Computed values

[HSE03+SOC] orthorhombic Ti₄TaV₃Mn₂ (Amm2, orthorhombic), +1% uniaxial strain along [100]: density of states within about 0.2 eV of the Fermi energy = 0.886 states/eV per atom
[optB88-vdW] tetragonal ZrNbMo (I4mm, tetragonal): density of states within about 0.2 eV of the Fermi energy = 1.189 states/eV per atom, Fermi-surface average of vF = 3.278 10⁵ m/s
[rev-vdW-DF2] trigonal NbMoSe₃Te (P3m1, trigonal): density of states within about 0.2 eV of the Fermi energy = 0.538 states/eV per atom
[DFT (PBEsol)] cubic Cu₃SbS₄ (P4̄3m, cubic), on the lattice of Cu3AsS4: density of states within about 0.2 eV of the Fermi energy = 0.225 states/eV per atom
[HSE06 hybrid DFT] tetragonal Ta₃Nb₅ (P4/mmm, tetragonal) (remark: doubtful: the k-mesh, or the interpolation on it, may be too coarse): density of states within about 0.2 eV of the Fermi energy = 1.144 states/eV per atom
[DFT-LDA] IrB (Immm): density of states within about 0.2 eV of the Fermi energy = 0.379 states/eV per atom, Fermi-surface average of vF = 5.040 10⁵ m/s
[HSE06 hybrid DFT] trigonal TiNi₂Al₃ (P3̄m1, trigonal), on the lattice of CoNi2Al3: density of states within about 0.2 eV of the Fermi energy = 0.371 states/eV per atom
[DFT (PBEsol)] In3AlSbN3 (Pmm2) (remark: doubtful): density of states within about 0.2 eV of the Fermi energy = 0.140 states/eV per atom